First-principles data

Ruddlesden-Popper Ba2SnO4 (I4/mmm) was studied in GW (G0W0@r2SCAN), where its calculated max. energy gap near E_F equals 4.720 eV and its calculated electronic gap between occupied and empty levels equals 4.720 eV.
Within GW (G0W0@HSE06), CaSnSeO6 (P312, #149) is found to have a calculated bandgap of 5.24 eV.
ordered Hf0.5Zr2.5C2 (C2/m, #12) was studied in vdW-DF3-opt2 (remark: doubtful: it includes the strain energy of another functional's geometry), where its enthalpy of formation equals -0.81 eV/atom.
A neutral vacant Mn site (Va(Mn)) in a sheet of CdMn2Br6 (periodic cell with 36 atoms) was studied in HSEsol, where its CBM depth below vacuum equals 6.60 eV.
Within HSE06 hybrid DFT, TaNb5Ru6 (Immm, #71) (remark: doubtful: it includes the strain energy of another functional's geometry) is found to have an enthalpy of formation of -0.45 eV/atom.
Within DFT (PBEsol), AgCu3Al3 (R3m, #160) is found to have a mean density of states in a window of roughly ±0.4 eV centred on E_F of 0.295 states/eV per atom.
Within r2SCAN meta-GGA, the (110) surface of Mg4MnPd5 (P4/mmm) (6.4 Å film) (remark: not the ground state) is found to have a surface energy of 1.31 J/m2.
Mg3MoN3 (Cmcm, #63) was studied in r2SCAN+SOC, where its mean density of states in a window of roughly ±0.4 eV centred on E_F equals 0.124 states/eV per atom.
Within HSE06 hybrid DFT, MgZn6Te7 (R3m, #160) is found to have a calculated max. energy gap near E_F of 2.241 eV and a calculated electronic gap between occupied and empty levels of 2.241 eV.
A neutral vacant Au site (Va(Au)) in Ba2AuZn3 (Fmmm, #69) (periodic cell with 36 atoms) was studied in BEEF-vdW, where its mean density of states in a window of roughly ±0.4 eV centred on E_F equals 0.763 states/eV per atom.
Ti5As2S (100) (Pbam, #55) (10.2 Å thick layer) was studied in DFT (PBEsol), where its surface energy equals 2.06 J/m2.
Neutral In on the Ga site (In(Ga)) (site 2 of 7) in ordered In0.125Ga0.875As (Pm, #6) (32-atom supercell, elemental reference states) was studied in DFT (PBEsol), where its energy of formation equals 0.33 eV.
Sc2Al4As5Se (C2, #5) was studied in HSE06 hybrid DFT, where its enthalpy of formation equals -0.73 eV/atom.
Sc2Co3Cu4 (Fmmm, #69) was studied in DFT (PBEsol), where its mean density of states in a window of roughly ±0.4 eV centred on E_F equals 0.707 states/eV per atom, its spin polarization near E_F equals -29.63 % and its largest single-site spin moment (m_max) equals 1.242 μB.
YNpSb2 (P4/mmm) was studied in r2SCAN meta-GGA (remark: doubtful), where its frequency of the lowest Γ-point optical mode (negative values denote imaginary frequencies) equals 61.34 cm-1.
Within PET-OMat-S (machine-learned potential), TaIrNiZn (I-4m2, #119) is found to have an average volume per atom of 14.2 Å³ per atom.
A neutral vacant O site (Va(O)) in Na2Pd3O4 (Immm, #71) (periodic cell with 36 atoms) was studied in evGW@r2SCAN, where its calculated max. energy gap near E_F equals 1.557 eV and its calculated electronic gap between occupied and empty levels equals 1.557 eV.
A neutral vacant Rh site (Va(Rh)) (next to 8 Rh and 4 V) in VRh6Ga (P4/mmm, #123) (periodic cell with 32 atoms) was studied in HISS, where its mean density of states in a window of roughly ±0.4 eV centred on E_F equals 0.462 states/eV per atom.
A neutral vacant Sc site (Va(Sc)) (site 4 of 4) in YSc4InN6 (Pm, #6) (periodic cell with 24 atoms) was studied in B3LYP (remark: doubtful: the moment doesn't fit the electron count, so bands are partly filled on this k-mesh), where its calculated max. energy gap near E_F equals 1.376 eV, its calculated electronic gap between occupied and empty levels equals 0.000 eV, its net spin magnetic moment per cell equals 2 μB and its largest single-site spin moment (m_max) equals 0.564 μB.
YNi4Sb2 (100) (P42/mnm, #136) (3.7 Å thick layer) was studied in r2SCAN meta-GGA, where its mean density of states in a window of roughly ±0.2 eV centred on E_F equals 1.297 states/eV per atom.
Within HSE06 hybrid DFT, an I dopant on a Te site (I(Te)) (site 1 of 2) in Cd3Hg3S4Te2 (P3m1, #156) (1 out of 6) (remark: doubtful: it includes the strain energy of another functional's geometry) is found to have a ΔE_sub of 0.13 eV.
ScCr6Ge6 (10-11) (P6/mmm, #191) (11.5 Å thick layer) was studied in DFT-LDA (remark: doubtful: the cells may be in different spin or electronic states, so their differences needn't come from the stated change), where its mean density of states in a window of roughly ±0.2 eV centred on E_F equals 0.841 states/eV per atom.
A (100) surface slab of TaNb8 (about 10 Å thick, with chromium in place of the outermost niobium) was studied in HSE06 hybrid DFT, where its calculated bandgap equals 0.00 eV.
An Ag dopant on a Pd site (Ag(Pd)) in MnPdO4 (P21/c, #14) (1 out of 6) was studied in r2SCAN+rVV10, where its net spin magnetic moment per cell equals 1 μB and its largest single-site spin moment (m_max) equals 2.531 μB.